Simulation summary

Formula; Space group; Case; Theory; Remark; Result; experiment
cubic ZnS; -; -; PBEsol; -; "unit cell dimension a 5.359 Å; crystallographic density Dx 4.206 g/cm^3; mean nearest-neighbour (NN) spacing 2.320 Å; shortest interatomic distance 2.320 Å"; a = 5.409 Å (zincblende, pure end member of linear composition fit), density 4.09 g/cm³ (sphalerite)
GeSi2; Cm, No. 8; boron dopant on a silicon site (BSi) (site 8 of 8), 1/16 substitution; SevenNet-0 (machine-learned potential); -; energy of substitution 0.84 eV; -
VNbN2; P3m1; (11-20) surface, 6.2 Å film; PBE; -; work function 4.15 eV; -
TaGe2; -; slab cut parallel to the (0001) plane, thickness ~11 Å, Si replacing the outermost Ge atoms; PBEsol; -; "mean nearest-neighbour (NN) spacing 2.578 Å; separation of the outermost nuclei along the surface normal 9.195 Å; nearest-neighbour distance from a substitution site to the rest of the slab 2.688 Å"; -
CoPtNi; P4/nmm, No. 129; -; SevenNet-0 (machine-learned potential); without LO-TO splitting; highest optical phonon frequency at Γ 277 cm⁻¹; -
Pb4SeS3; Pm-3m; -; WC; -; calculated band-gap energy 0.29 eV; -
TaWO4; Cmmm, No. 65; -; PBEsol; -; average DOS within approximately ±0.2 eV of the Fermi level 0.443 states/eV per atom; -
Sn2Mo2SSe7; P3m1, No. 156; neutral selenium vacancy (VSe) (site 2 of 7), pure-element reservoirs, 36-atom supercell; vdW-DF-C09; doubtful: it includes the strain energy of another functional's geometry; E_f 2.81 eV; -